First-principles data

Crystal & Space group & System & Theory & Result & measured \\
\hline
HgWSe2 & P-6m2 & - & r2SCAN+rVV10 & ρ_calc 9.99 g/cc; cohesive energy of the solid 4.07 eV per atom & - \\
magnesium tantalate & P42/mnm & - & r2SCAN+rVV10 & ρ_calc 7.87 g/cc; formation energy with respect to competing phases -44 meV/atom; cohesive energy of the solid 7.10 eV per atom & - \\
Rh4AgIn5 & P3m1 & - & r²SCAN & ρ_calc 9.58 g/cc; formation energy with respect to competing phases 103 meV/atom; cohesive energy of the solid 4.00 eV per atom; DOS at the Fermi level 0.45 per eV per atom & - \\
MnPt3O4 & Pm-3n & - & r2SCAN+U & ρ_calc 12.21 g/cc; formation energy with respect to competing phases 193 meV/atom; DOS at the Fermi level 0.13 per eV per atom & - \\
Ca3GeCl3 & Pm-3m & - & r2SCAN+rVV10 & ρ_calc 2.62 g/cc; formation energy with respect to competing phases 123 meV/atom; cohesive energy of the solid 4.04 eV per atom; DOS at the Fermi level 0.51 per eV per atom & - \\
SrTa2Si4O14 & Cmm2 & - & r²SCAN & ρ_calc 4.33 g/cc; cohesive energy of the solid 6.73 eV per atom & - \\
ZnBe4(CN2)5 & C2 & - & r2SCANh & ρ_calc 2.50 g/cc; formation energy with respect to competing phases 49 meV/atom & - \\
Zn10Ni3O16 & Cmce & - & r2SCAN+U & ρ_calc 6.22 g/cc; formation energy with respect to competing phases 101 meV/atom; DOS at the Fermi level 0.30 per eV per atom & - \\
Sr3Cu4O8 & Ibam & - & r2SCAN+U & ρ_calc 5.21 g/cc; formation energy with respect to competing phases -17 meV/atom & - \\
YPdSi2 & Cmcm & - & r2SCAN+rVV10 & ρ_calc 5.88 g/cc; cohesive energy of the solid 5.47 eV per atom; DOS at the Fermi level 0.315 per eV per atom & - \\
Sn5S & Pmma & - & r2SCAN+rVV10 & ρ_calc 5.10 g/cc; cohesive energy of the solid 3.45 eV per atom; DOS at the Fermi level 0.033 per eV per atom & - \\
Co10Al3B8 & Immm & - & r²SCAN & ρ_calc 6.88 g/cc; formation energy with respect to competing phases 33 meV/atom; cohesive energy of the solid 5.43 eV per atom; DOS at the Fermi level 0.32 per eV per atom & - \\
In2BiAs2 & P-6m2 & - & r2SCAN+rVV10 & ρ_calc 7.21 g/cc; formation energy with respect to competing phases 252 meV/atom; cohesive energy of the solid 2.83 eV per atom; DOS at the Fermi level 0.34 per eV per atom & - \\
Tb2Al & Pnma & - & r²SCAN & ρ_calc 7.19 g/cc; DOS at the Fermi level 0.77 per eV per atom & - \\
CdAl2SiN4 & Cmc21 & - & r2SCAN+rVV10 & ρ_calc 4.69 g/cc; formation energy with respect to competing phases 102 meV/atom; cohesive energy of the solid 5.24 eV per atom & - \\
SnBiPS & Pmn21 & - & r2SCAN+rVV10 & ρ_calc 6.24 g/cc; formation energy with respect to competing phases 72 meV/atom; cohesive energy of the solid 3.35 eV per atom & - \\
Pd2GeP2Se & P-1 & - & r2SCAN+rVV10 & ρ_calc 6.44 g/cc; formation energy with respect to competing phases 116 meV/atom; cohesive energy of the solid 4.15 eV per atom & - \\
Er2HfSeS4 & Pnma & - & r²SCAN & ρ_calc 7.32 g/cc; formation energy with respect to competing phases 24 meV/atom & - \\
MgIr2S4 & Fd-3m & - & r²SCAN & ρ_calc 6.82 g/cc; formation energy with respect to competing phases 32 meV/atom; cohesive energy of the solid 4.78 eV per atom & - \\
BaPbTi2O6 & P3m1 & - & r²SCAN & ρ_calc 7.00 g/cc; formation energy with respect to competing phases 11 meV/atom; cohesive energy of the solid 6.09 eV per atom & - \\
Ag2CdSnSe4 & Pmn21 & - & r²SCAN & ρ_calc 5.65 g/cc; formation energy with respect to competing phases -9 meV/atom; cohesive energy of the solid 2.94 eV per atom & Ag2CdSnSe4 (orthorhombic, Cmc21): density = 5.821 g/cm³ (calculated from X-ray cell) \\
HfTiNb2 & F-43m & - & r²SCAN & ρ_calc 9.02 g/cc; formation energy with respect to competing phases 79 meV/atom; cohesive energy of the solid 5.90 eV per atom; DOS at the Fermi level 1.19 per eV per atom & - \\
Hg3S2O7 & C2/c & ISPIN = 1 & rev-vdW-DF2 & ρ_calc 6.36 g/cc & - \\
AcTe & Pm-3m & - & r²SCAN & ρ_calc 8.63 g/cc; formation energy with respect to competing phases 124 meV/atom; cohesive energy of the solid 4.53 eV per atom; DOS at the Fermi level 0.41 per eV per atom & - \\
CdGa4P4S & R3m & - & r²SCAN & ρ_calc 4.30 g/cc; formation energy with respect to competing phases 21 meV/atom; cohesive energy of the solid 3.45 eV per atom & - \\
RbNbO3 & Cm & - & r²SCAN & ρ_calc 5.46 g/cc; cohesive energy of the solid 5.84 eV per atom & - \\
Be4Al4C2Se3S3 & Pmm2 & - & r²SCAN & ρ_calc 3.30 g/cc; formation energy with respect to competing phases 37 meV/atom; cohesive energy of the solid 4.65 eV per atom & - \\
OsIrGeAs3 & Pm & - & r2SCAN+rVV10 & ρ_calc 11.11 g/cc; formation energy with respect to competing phases 47 meV/atom; cohesive energy of the solid 5.23 eV per atom & - \\
Ir2Pt4InSn & P4/mmm & - & r²SCAN & ρ_calc 18.23 g/cc; formation energy with respect to competing phases 147 meV/atom; cohesive energy of the solid 5.55 eV per atom; DOS at the Fermi level 0.64 per eV per atom & - \\
Pd3Pt2GaI2 & I-4m2 & - & r²SCAN & ρ_calc 10.22 g/cc; formation energy with respect to competing phases 96 meV/atom; cohesive energy of the solid 3.89 eV per atom; DOS at the Fermi level 0.39 per eV per atom & - \\
BaSrErSbO6 & Cm & - & r2SCAN+rVV10 & ρ_calc 7.10 g/cc; formation energy with respect to competing phases 15 meV/atom & - \\
Cs3AlBi2 & P21/c & - & r2SCAN+rVV10 & ρ_calc 4.94 g/cc; formation energy with respect to competing phases 29 meV/atom; cohesive energy of the solid 2.34 eV per atom & - \\